Computed values

* Mg₄HfZrO₈ in #12: PBEsol electron effective mass 1.14 m₀
* Si₂N₂O in #36, at 20 GPa: PBEsol electron effective mass 0.88 m₀
* TlRbAu₂O₄ in #38: PBEsol electron effective mass 0.89 m₀
* SiBr₄ in #14, +1.5% biaxial strain in the (100) plane, other dimensions held: rev-vdW-DF2 electron effective mass 0.62 m₀
* TlO₄Cl in #216: PBE electron effective mass 0.79 m₀
* YInAlN₃ in #156, -1% biaxial strain in the (0001) plane: r2SCAN electron effective mass 0.46 m₀
* Ba₂HfPbO₆ in #123: PBEsol electron effective mass 0.20 m₀
* Y₂CdS₄ thiospinel, at 1.5 GPa: LDA electron effective mass 0.21 m₀